- CuN2Ti4 (space group Cmcm, orthorhombic): r2SCAN+rVV10 incompressibility 209 GPa
- Sc5MgAl4 (space group P4/mmm): r²SCAN surface energy of the most stable facet and termination 0.87 J m-2, work function of the most stable termination of the lowest-energy surface 3.14 eV
- Br3CsIn2 (space group Pmc21, orthorhombic): r2SCAN+rVV10 incompressibility 17 GPa
- Mg2NCl (space group R-3m), S on Cl's site: r2SCAN+rVV10, against HSE06's band edges (remark: with a trapped carrier that spread in a larger cell) deepest defect level measured from the nearest band edge 0.38 eV, acceptor energy level EA measured from the top of the valence band 0.38 eV
- CaO4Sc2 (space group Pnma, orthorhombic): r²SCAN density 3.92 g/cc, signed distance to the hull of all other phases (positive above) -17 meV/atom, energy of cohesion 6.76 eV/atom; vs experimental value: density 3.89 g/cm³
- B4Nb2Ti(114) surface (space group Immm, orthorhombic): r²SCAN surface energy per unit area 3.3 J m-2
- BMo3 (space group Cmcm, orthorhombic): r²SCAN atomic volume 13 Å³/atom
- ordered CdTe0.2Se0.8(120) surface (space group I-4, tetragonal): r2SCAN+rVV10 surface energy per unit area 0.5 J m-2
- Al2Ba3O6 (space group I4/mmm, tetragonal): r²SCAN atomic volume 15 Å³/atom
- X2-O5Sc2Si(10-1) surface (space group C2/c, monoclinic): r2SCAN+rVV10 electron affinity (semilocal DFT) 2.99 eV, ionization potential (semilocal DFT) 8.06 eV
- AlB8Nb2Ti (space group P6/mmm, hexagonal): r²SCAN density 5.41 g/cc, signed distance to the hull of all other phases (positive above) 22 meV/atom, energy of cohesion 6.54 eV/atom, density of states at the Fermi energy 0.21 per eV per atom
- Al14Ca13(111) surface (space group C2/m, monoclinic): r²SCAN electron work function 3.0 eV
- C5Ti8 (space group R-3m, rhombohedral): PBEsol density 4.69 g/cc, signed distance to the hull of all other phases (positive above) 19 meV/atom, density of states at the Fermi energy 0.32 per eV per atom
- GeMnTa(20-21) surface (space group P-62m, hexagonal): r²SCAN surface energy per unit area 2.0 J m-2
- filled skutterudite PrRu4Sb12: r²SCAN (remark: 4f moments left out) net magnetic moment μ 0.0 Bohr magnetons per atom
- Hf2Ni6Pt(130) surface (space group C2/m, monoclinic), without spin polarization: r²SCAN surface energy per unit area 2.2 J m-2
- Al2Mo3O12 (space group Pbcn, orthorhombic), element: O: r2SCAN+U surface V_O formation energy 3.94 eV
- zeta-N3Ti4, Cl interstitial defect: r²SCAN single-atom chlorine binding energy in the host -1.22 eV, ΔV_rel(Cl_i) 14.2 Å3, change in total magnetization of the cell upon insertion of one Cl atom 0.00 Bohr magnetons
- La3Pd4Si4 (space group Immm, orthorhombic), neutral La vacancy, at the La-rich extreme: r²SCAN energy of formation 4.3 eV
- LaAuSb2 (space group P4/nmm): r²SCAN (remark: with spin-orbit coupling) signed distance to the hull of all other phases (positive above) 48 meV/atom
- Ru63Ir (space group Fmm2): r²SCAN E_f 0.0 eV/atom
- Ti3VN2 (space group Cmcm): r²SCAN E_f -1.3 eV/atom
- Te5Ti(041) surface (space group Cmcm, orthorhombic): r2SCAN+rVV10 surface energy per unit area 0.2 J m-2
- AgGaSeTe (space group I212121, orthorhombic): derived from HSE06, and from the study of doping limits (r2SCAN+rVV10, against HSE06's band edges) doping-limit window width 0.93 eV